{"formula": "cubic Ba2ScVO6", "sg": "Fm-3m", "xc": "r²SCAN", "remark": "doubtful: two programs disagree under PBEsol", "hole mass (harmonic mean over directions) [m_e]": 1.434}